Computed values

formula & space group & system & method & remark & γ$_{surf}$ [J m-2] \\
\hline
Mg$_{4}$PtPdGe$_{2}$ & P$\bar{6}$m2 & (11$\bar{2}$0) surface plane, thickness t = 8.8 Å & MS-B86bl & doubtful: it includes the strain energy of another functional's geometry & 0.91 \\
Ga$_{2}$GeTe & I$\bar{4}$2d & (110) surface plane, thickness t = 4.2 Å & r²SCAN & - & 0.49 \\
YFeGe$_{2}$ & R$\bar{3}$m & (11$\bar{2}$0) surface plane, thickness t = 8.0 Å & PBEsol & not the ground state; doubtful & 1.44 \\
Ca4RhAu3 & R-3m & (10-10) surface, 5.7 Å film & HSE06 & doubtful: it includes the strain energy of another functional's geometry & 0.70 \\
ZrPdIn$_{2}$ & Cmcm & (010) surface plane, thickness t = 10.4 Å & r²SCAN & - & 1.15 \\
InAuAs$_{2}$ & C2/m & (010) surface plane, thickness t = 5.5 Å & HISS & doubtful: it includes the strain energy of another functional's geometry & 0.81 \\
SrRh$_{2}$Sn$_{2}$ & I4/mmm & (100) surface plane, thickness t = 6.6 Å & PBEsol & - & 1.24 \\
SrRuAgP & P4/nmm & (100) surface plane, thickness t = 7.9 Å & PBEsol & - & 1.24 \\
Cd3S2Te & Fdd2 & (010) surface, 12.8 Å film & PET-MAD-S 1.6 (machine-learned potential) & - & 0.32 \\
La$_{2}$CrAl$_{3}$ & P6$_{3}$/mmc & (10$\bar{1}$0) surface plane, thickness t = 4.9 Å & r²SCAN+rVV10 & doubtful: it includes the strain energy of another functional's geometry & 1.10 \\
Ni$_{2}$Zr$_{3}$Ge$_{4}$ & C2/m & (010) surface plane, thickness t = 6.0 Å & HSE06 & doubtful: it includes the strain energy of another functional's geometry & 1.72 \\
beta-ZrSi & Cmcm & (100) surface plane, thickness t = 9.3 Å & BLYP & doubtful: it includes the strain energy of another functional's geometry & 1.75 \\
RuCoNi$_{2}$ & R$\bar{3}$m & (11$\bar{2}$0) surface plane, thickness t = 3.8 Å & PET-OMat-S (machine-learned potential) & - & 2.42 \\
Sr$_{5}$Ga$_{2}$ & C2/c & (001) surface plane, thickness t = 8.1 Å & PBEsol & - & 0.57 \\
TaMo3C2N2 & P-6m2 & (11-20) surface, 7.2 Å film & optB88-vdW & doubtful: it includes the strain energy of another functional's geometry & 3.19 \\
AgCu$_{3}$ & P4/mmm & (110) surface plane, thickness t = 9.5 Å & EAM (force field) & - & 1.18 \\